We ran DFT (PBEsol) on Pd4Ni2Pt3 [Fmm2] and found that its mixing energy relative to Pd4Ni5 and Pd4Pt5 in the I4/mmm structure is -16.31 meV atom⁻¹, its Poisson's ratio νH in the Hill approximation is 0.351, its polycrystalline longitudinal elastic wave velocity vl is 4.709 km s⁻¹, its transverse elastic wave velocity in the polycrystal is 2.256 km s⁻¹ and its elastic Debye temperature θD is 314.2 K.